{"compound": "Ni4ZrAs2(001)", "space_group": "P42/mnm, tetragonal", "system": "3.7 Å thick film", "method": "PET-OMat-S (machine-learned potential)", "surface energy [J/m²]": 1.42}
{"compound": "PdPtSi2(010)", "space_group": "Pmc21, orthorhombic", "system": "18.2 Å thick film", "method": "LDA", "density of states within about 0.2 eV of the Fermi level [states/eV per atom]": 0.414}
{"compound": "SnCSi6", "space_group": "R3m, rhombohedral", "method": "PET-OMat-S (machine-learned potential)", "formation energy [eV per atom]": 0.26}
{"compound": "Pd2La3", "space_group": "R-3, rhombohedral", "method": "SevenNet-l3i5 (machine-learned potential)", "elastic constant C44 [GPa]": 4.53, "highest zone-centre vibration of the computed cell [cm⁻¹]": 102.2, "Poisson's ratio (Hill average)": 0.460, "longitudinal speed of sound in a polycrystal [km/s]": 2.573, "transverse speed of sound in a polycrystal [km/s]": 0.702, "elastic Debye temperature [K]": 78.26}
{"compound": "W2Hf2C3", "space_group": "R-3m, rhombohedral", "method": "r2SCAN+SOC", "density of states within about 0.4 eV of the Fermi level [states/eV per atom]": 0.442}
{"compound": "Al2NiCo(010)", "space_group": "Pmc21, orthorhombic", "system": "4.9 Å thick film", "method": "revPBE", "density of states within about 0.2 eV of the Fermi level [states/eV per atom]": 0.470}
{"compound": "Pd", "space_group": "Fm-3m", "method": "PBEsol", "density of states within about 0.2 eV of the Fermi level [states/eV per atom]": 2.130, "mean Fermi velocity [10⁵ m/s]": 2.960}
{"compound": "Rh2LiSi2", "space_group": "P4/mbm, tetragonal", "system": "Sb on the Si site (Sb_Si), on 1 of 12 sublattice sites", "method": "LDA", "density of states within about 0.4 eV of the Fermi level [states/eV per atom]": 0.294}